Simulation summary

MoCo2Al (Fm-3m), -1.5% [001] uniaxial strain by LDA → density 8.360 g/cm3, average nearest-neighbor distance ⟨dNN⟩ 2.495 angstrom, minimum distance from Al to its nearest neighbors 2.495 angstrom, first-shell Al bond distance (max.) 2.495 angstrom, average transverse strain 0.749 %
GeSb2Te4 (I-4m2) by PBEsol → density 6.388 g/cm3, average nearest-neighbor distance ⟨dNN⟩ 2.969 angstrom, cell parameter a 6.014 angstrom, c-axis lattice parameter 11.88 angstrom, mean bond length between the Sb site and its 6 nearest neighbours 3.018 angstrom [expt.: GeSb2Te4 (stable, layered, R-3m): density = 6.467 g/cm³ (calculated from lattice parameters)]
ThPd4Al8 (I4/mmm) by PBEsol → density 6.878 g/cm3, average nearest-neighbor distance ⟨dNN⟩ 2.662 angstrom, cell parameter a 8.856 angstrom, c-axis lattice parameter 5.378 angstrom, mean bond length between the Pd site and its 10 nearest neighbours 2.673 angstrom
Ni3PdGeSi3 (Pm) by PBEsol → density 7.091 g/cm3, average nearest-neighbor distance ⟨dNN⟩ 2.318 angstrom, cell parameter a 5.322 angstrom, cell length b 3.364 angstrom, c-axis lattice parameter 5.747 angstrom, ∠(a, c) of the conventional cell 90.35 deg
ZrAsF (P-6m2), at 2 GPa by rev-vdW-DF2 → density 6.583 g/cm3, average nearest-neighbor distance ⟨dNN⟩ 2.442 angstrom, mean bond length between the Zr site and its 6 nearest neighbours 2.549 angstrom
Fe2PtPd9 (P4/mmm) by PBE → density 11.71 g/cm3, average nearest-neighbor distance ⟨dNN⟩ 2.721 angstrom, cell parameter a 3.916 angstrom, c-axis lattice parameter 11.69 angstrom, mean bond length between the Pd site and its 12 nearest neighbours 2.765 angstrom
MgLu2S4 (Fd-3m), +1.2% biaxial strain in the (001) plane by PBEsol → density 5.172 g/cm3, average nearest-neighbor distance ⟨dNN⟩ 2.525 angstrom, minimum distance from Mg to its nearest neighbors 2.475 angstrom, first-shell Mg bond distance (max.) 2.475 angstrom, strain perpendicular to the (001) plane -1.621 %
Ga6Sb5Bi (P-4m2) by PBE → density 5.597 g/cm3, average nearest-neighbor distance ⟨dNN⟩ 2.703 angstrom, cell parameter a 4.424 angstrom, c-axis lattice parameter 18.73 angstrom, mean bond length between the Ga site and its 4 nearest neighbours 2.708 angstrom
ordered Sn0.25Ge0.75O2 (C2) by PBEsol → density 4.227 g/cm3, average nearest-neighbor distance ⟨dNN⟩ 1.774 angstrom, cell parameter a 6.955 angstrom, cell length b 6.964 angstrom, c-axis lattice parameter 7.537 angstrom, ∠(a, c) of the conventional cell 90.14 deg
Bi3Ge (Cm) by PBE → density 8.949 g/cm3, average nearest-neighbor distance ⟨dNN⟩ 2.925 angstrom, cell parameter a 8.051 angstrom, cell length b 4.338 angstrom, c-axis lattice parameter 8.131 angstrom, ∠(a, c) of the conventional cell 113.9 deg
TlSbS3 (Pnma) by r2SCAN → density 5.630 g/cm3, average nearest-neighbor distance ⟨dNN⟩ 2.607 angstrom, cell parameter a 8.849 angstrom, cell length b 3.732 angstrom, c-axis lattice parameter 15.09 angstrom, mean bond length between the Sb site and its 6 nearest neighbours 2.551 angstrom
AuNiPdIn (P3m1) by PBEsol → density 12.49 g/cm3, average nearest-neighbor distance ⟨dNN⟩ 2.644 angstrom, cell parameter a 2.925 angstrom, c-axis lattice parameter 8.559 angstrom, mean bond length between the In site and its 3 nearest neighbours 2.596 angstrom